Calculated properties

- MnCa₂N₃ (space group P1̄, #2): DFT (r2SCAN) (remark: doubtful) shear modulus (Hill average) 54.94 GPa, Young's modulus (Hill average) 141.3 GPa, Poisson's ratio (Hill average) 0.286, longitudinal speed of sound in a polycrystal 7.061 km/s, transverse speed of sound in a polycrystal 3.866 km/s, elastic Debye temperature 541.2 K
- Bi₂PbPo₄ (space group R3̄m, #166): rVV10 volume 38 Å³ per atom
- Bi₂BaO₆ (space group Fddd, #70): DFT (PBEsol) mean electron mass 0.43 electron masses
- In₆Au₇Sb₂ (space group P3̄m1, #164): DFT (PBEsol) lowest optical phonon at the zone centre (negative if imaginary) 18.17 cm⁻¹
- AuBa₂P (space group R3̄m, #166), (112̄0) facet, 18.5 Å thick film: mBEEF ionization potential 3.4 eV
- B2 W₀.₅Mo₀.₅ (space group Pm3̄m, #221), neutral Mo-site vacancy (V_Mo), Mo-rich environment, 32 atoms per supercell: PBEsol+SOC (remark: doubtful) defect formation energy 3.4 eV
- FeReP (space group Pnma, #62), (010) facet, 3.7 Å thick film: hybrid DFT (HSE06) net moment 1.3 μB per atom
- Sn5Ge4Si3 (space group Cm), neutral Si-on-Sn antisite (next to 1 Ge, 1 Si and 2 Sn), 36-atom cell, from the pure elements: PET-OMat-S (machine-learned potential) defect formation energy -0.3 eV